Formula; Space group; Theory; E_f [eV per atom]
BiInTa2O8; #2; r2SCAN; -2.5
Sc2TcGe2; #127; r2SCAN; -0.8
Si2BP; I-42d; r2SCAN+rVV10; -0.2
Li3Mg2Sn3; C2/m; r2SCAN+rVV10; -0.2
BiGeTe3; #162; r2SCAN+rVV10; -0.2
KTmO2; #166; r2SCAN; -3.1
Ca2Zn3Al6; #189; r2SCAN; -0.3
Ca3Al2GeAs; Imm2; r2SCAN; -0.7
Y4AsS2; #63; r2SCAN; -1.8
Ba7B4S13; #15; HSEsol; -1.7
CsY3O5; Pnma; HSE06; -3.3
manganese chromite (MnCr2O4); #227; r2SCAN; -2.4